## Ba2RuO5 (space group I4mm)
DFT-r2SCAN results
STH level depth: 0.67 eV
self-trapping energy E_ST of a hole: 0.266 eV